Crystal, Symmetry, Case, Method, Remark, Minimum stable charge state [e]
polar orthorhombic ZrO2, -, Ru at the Zr position (RuZr), hybrid DFT (HSE06), -, -4
ScAl7N8, Cm, "As on Al's site, an ordered alloy, on the 2a site with 4 N neighbours at a mean 1.91 Å", hybrid DFT (HSE06), a charge may not be stable; a further charge may be stable, -4